First-principles data

Crystal  Symmetry  Case  Method  V/N [Å³/atom]
CrB3  R-3m  -  SG4  8
Be$_4$CdTe$_5$  I$\bar{4}$m2  -1.6% uniaxial strain along [001]  HISS  24
MgAgCl$_3$  R$\bar{3}$  +4.5% biaxial strain in the (0001) plane  PBEsol  23
MgVGe  P4/nmm  -  HSE06  17
CaMg$_3$H$_4$N$_4$  P2  -  MACE-MPA-0 (machine-learned potential)  11
Zn3CdGa2P2N8  P1  -  SG4  11
MgTa2Sn  P4/mmm  -  WC  19
AgCuCdSnSeS$_3$  P1  -  r²SCAN+D3(BJ)-ATM  23